Simulation summary

formula; space group; case; method; remark; result
AgBaS3Y; Cmcm, #63; valence-band holes; HSE06 + spin-orbit coupling; -; maximum PF/τ at 300 K with a Seebeck coefficient of at least 100 μV/K in magnitude 7.7 ×10¹⁰ W/(m K² s)
AgGaSnTe4; I-4, #82; -; r2SCAN + spin-orbit coupling; The undoped crystal's own electrons and holes change the coefficient by 10 μV/K or more up to 10¹⁹ per cm³ at 900 K, and the second set's often at heavier doping and lower temperature too. Those values hang on the gap, and on giving electrons and holes the same relaxation time. r2SCAN usually makes a gap too narrow. HSE06 gives these bands a gap of 0.96 eV; "intrinsic thermopower at 300 K with a scattering rate proportional to the density of states 536 μV K⁻¹; intrinsic thermopower at 600 K with a scattering rate proportional to the density of states 96 μV K⁻¹; intrinsic thermopower at 900 K with a scattering rate proportional to the density of states -3 μV K⁻¹"